Computed values

PBE0-D3(BJ)/SMD//B3LYP-D4 run on Ge–H oxidation reaction between the germanium model cluster GeH(GeH3)2-H and H2O2 in water, one-step oxidation pathway at c_etchant = 1 M, model with 4 additional explicit H₂O (remark: this method missed its lab check; B3LYP-D4 and ωB97M-V disagree, so the saddle may be misplaced; ωB97M-V's barriers for Ge and SiGe are far above those from measured etch rates) finished: ΔG‡ at 25 °C (maximum rise in G from the reactants or any prior minimum) = 124.7 kJ/mol, log10 of the pseudo-first-order Eyring rate constant per bond in s⁻¹ at 25 °C and 1 mol/L etchant = -9.1
DD-RSH-CAM run on cubic yttrium oxide, Ir substitutional on Y, at the 8a Wyckoff position with 6 O nearest neighbours, average distance 2.28 Å finished: most positive stable charge state = 3 e, lowest stable defect charge state = -2 e
r2SCAN+rVV10//rev-vdW-DF2 run on the reaction 10/3 RhAl(s) + [RhCl(CO)2]2(g) → 4/3 Al2O3(s) + 16/3 Rh(s) + 4 C(s) + 1/3 [AlCl3]2(g) (remark: this method missed its lab check, putting depositions too far uphill) finished: ΔEel for the reaction = -11.53 eV, ΔG at 200 °C with each gas at 1 bar = -9.98 eV, ΔG at 300 °C with each gas at 1 bar = -9.66 eV, ΔG at 400 °C with each gas at 1 bar = -9.35 eV
r2SCAN+rVV10 run on (10-10)-oriented 180° domain wall in AgI with the wurtzite structure, IDB* in the zigzag configuration (remark: not checked against measurements; sensitive to the k-mesh; a lower form on the path isn't counted) finished: domain-wall energy = -48.5 mJ/m²